Computed values

Within scalar-relativistic r²SCAN, an isolated Zn⁰–Tl⁰ atom pair (lowest electronic state found, positive if the Tl end is positive) is found to have a dipole moment at R = 1.4 Å of 0.04 D, a dipole moment at R = 1.5 Å of 0.48 D, a dipole moment at R = 1.6 Å of 0.40 D, a dipole moment at R = 1.8 Å of 0.27 D, a dipole moment at R = 2 Å of 0.19 D and a dipole moment at R = 2.2 Å of 0.16 D.
Within PBE0-D3(BJ), gaseous TeCl(NHMe) is found to have a μ of 2.43 D, an ε_HOMO of -6.30 eV, a theoretical energy difference between the LUMO and the HOMO of 4.37 eV, a zero point energy of 145.6 kJ mol⁻¹, a standard-state entropy at 298 K of 345 J/(mol K) and a harmonic ν̃ of the most intense IR band of 530 1/cm.
Within rev-vdW-DF2, gaseous Al(iPr-guan)(NMe2)2 (from the crystal with space group P21/c, 4 formula units per primitive cell) is found to have a molecular dipole moment of 5.47 D and an Al-N bond length (avg.) of 1.875 Å.
gaseous SiCl(CH2)(CH3)2 was studied in ωB97X-D3(BJ), where its molecular dipole moment equals 2.28 D.
gaseous [Ba(OH)2]2 was studied in PBE0-D3(BJ), where its μ equals 8.64 D, its ε_HOMO equals -6.05 eV, its theoretical energy difference between the LUMO and the HOMO equals 5.03 eV, its zero point energy equals 124.7 kJ mol⁻¹, its standard-state entropy at 298 K equals 468 J/(mol K) and its harmonic ν̃ of the most intense IR band equals 335 1/cm.
Within PBE0-D3(BJ), gaseous AlCl2(iPr-amd) (iPr-amd: N,N'-diisopropylacetamidinato) is found to have a μ of 6.36 D, an ε_HOMO of -6.74 eV, a theoretical energy difference between the LUMO and the HOMO of 6.19 eV, a zero point energy of 653.4 kJ mol⁻¹, a standard-state entropy at 298 K of 555 J/(mol K) and a harmonic ν̃ of the most intense IR band of 1569 1/cm.
gaseous IrCp(N2) (name: (cyclopentadienyl)(dinitrogen)iridium) was studied in ωB97M-V without VV10//ωB97X-D3(BJ), where its molecular dipole moment equals 1.62 D.
Within ωB97M-V without VV10//ωB97X-D3(BJ), gaseous ZrCl2(NEt2) (name: dichloro(diethylamido)zirconium) is found to have a molecular dipole moment of 4.12 D.